Computed values

## 2H-ZnSe
PBEsol results
energy relative to the rock-salt phase: -254.3 meV/atom